According to DFT (PBEsol), a neutral barium vacancy defect in tetragonal Ba2MnReO6 (I4/mmm) (calculated in a cell of 30 atoms) has an average outward relaxation of the first-neighbor shell around the defect of 0.054 Å and a maximum host-atom displacement Δr_max of 0.116 Å.
According to r2SCAN meta-GGA, neutral ruthenium on the platinum site in tetragonal Sc3RuPt2 (P4/mmm) (calculated in a cell of 24 atoms) has an average outward relaxation of the first-neighbor shell around the defect of -0.016 Å and a maximum host-atom displacement Δr_max of 0.036 Å.
At the r2SCAN meta-GGA level, a neutral titanium vacancy defect (site 3 of 3) in trigonal ZrTi3C2S2 (P3m1) (calculated in a cell of 32 atoms) shows an average outward relaxation of the first-neighbor shell around the defect of 0.121 Å and a maximum host-atom displacement Δr_max of 0.121 Å.
At the r2SCAN meta-GGA level, neutral iridium on the tellurium site in cubic IrAsTe (P213) (calculated in a cell of 48 atoms) shows an average outward relaxation of the first-neighbor shell around the defect of -0.096 Å and a maximum host-atom displacement Δr_max of 0.185 Å.
At the r2SCAN meta-GGA level, a neutral scandium vacancy defect in rhombohedral Sc6BiO12 (R-3) (calculated in a cell of 38 atoms) shows an average outward relaxation of the first-neighbor shell around the defect of 0.291 Å and a maximum host-atom displacement Δr_max of 0.765 Å.
According to r2SCAN meta-GGA, neutral yttrium on the bismuth site in monoclinic Y4BiAs2Se (P2/m) (calculated in a cell of 32 atoms) has an average outward relaxation of the first-neighbor shell around the defect of 0.155 Å and a maximum host-atom displacement Δr_max of 0.175 Å.
At the HSE06 hybrid DFT level, neutral antimony on the arsenic site (site 2 of 3) in rhombohedral Al6As5Sb (R3) (calculated in a cell of 48 atoms) shows an average outward relaxation of the first-neighbor shell around the defect of 0.143 Å and a maximum host-atom displacement Δr_max of 0.146 Å.
At the r2SCAN meta-GGA level, a neutral Au vacancy in PdAu2Al6 (C2/m) (45-atom cell) shows an average outward relaxation of the first-neighbor shell around the defect of -0.098 Å and a maximum host-atom displacement Δr_max of 0.126 Å.
According to r2SCAN meta-GGA, a neutral niobium vacancy defect in tetragonal Ti2NbSn (P4/mmm) (calculated in a cell of 32 atoms) has an average outward relaxation of the first-neighbor shell around the defect of -0.020 Å and a maximum host-atom displacement Δr_max of 0.065 Å.
At the DFT (PBEsol) level, a neutral Te-on-V antisite in V2Te3 (R-3c) (30-atom cell) shows an average outward relaxation of the first-neighbor shell around the defect of 0.230 Å and a maximum host-atom displacement Δr_max of 0.397 Å.
According to HSE06 hybrid DFT, a neutral chlorine vacancy defect in trigonal CsScCdCl6 (P312) (calculated in a cell of 27 atoms) (remark: doubtful: the cell's symmetry or starting geometry may have kept it from a lower structure) has an average outward relaxation of the first-neighbor shell around the defect of 0.356 Å and a maximum host-atom displacement Δr_max of 0.449 Å.
At the DFT (PBEsol) level, a neutral Nb vacancy in NbTi3Si3Ge (Pm) (32-atom cell) (remark: doubtful: the cell, or its vacuum, may be too small for this result) shows an average outward relaxation of the first-neighbor shell around the defect of -0.103 Å and a maximum host-atom displacement Δr_max of 0.599 Å.